Simulation summary

crystal, space group, theory, E_f [eV per atom]
CrAmO6, C2, r2SCAN+rVV10, -1.96